formula	symmetry	functional	result
La2RhPdP2O2	P-4m2	DFT (r2SCAN)	interband ε2 (3 eV) 7.7; interband ε2 (5 eV) 5.0
YPd<sub>9</sub>Zn<sub>2</sub>	P4/mmm, tetragonal	DFT (r2SCAN)	unscreened plasma energy of free electrons 3.96 eV; least unscreened plasma energy over polarisations 3.43 eV; sunlight absorbed by an opaque piece 38 %; daylight through a 10 nm film 20 %; width of hyperbolic range 0.00 eV; mean interband ε2 from 800 to 2500 nm 37
Rb<sub>2</sub>Ba<sub>6</sub>Sb<sub>5</sub>HO	I4/mcm, tetragonal	r2SCAN+rVV10	gap slope with pressure -29.8 meV/GPa; calculated gap slope with log volume 0.82 eV; calculated least direct gap slope with log volume 1.00 eV; hydrostatic bulk modulus 27.4 GPa
Ba<sub>8</sub>RhAgAu<sub>2</sub>	P2/m, monoclinic	DFT (r2SCAN)	calculated band gap with spin-orbit coupling 0.00 eV
Hf<sub>3</sub>PdAu<sub>2</sub>Al<sub>3</sub>	P-62m, hexagonal	DFT (r2SCAN)	permittivity at 633 nm (ε1) 2.8; permittivity at 633 nm (ε2) 21
Sc<sub>6</sub>C<sub>2</sub>PSe<sub>3</sub>	C2/m, monoclinic	DFT (r2SCAN)	resistivity times mean free path along worst axis 47.5 ×10⁻¹⁶ Ω m²
TlHgAuTe<sub>2</sub>	P2/c, monoclinic	r2SCAN+rVV10	interband onset 0.64 eV; sunlight absorbed by an opaque piece 57 %; daylight through a 10 nm film 32 %; width of hyperbolic range 0.00 eV; mean interband ε2 from 800 to 2500 nm 8.5
NiRhPd	Cm, monoclinic	DFT (r2SCAN)	net moment 0.7 μB per atom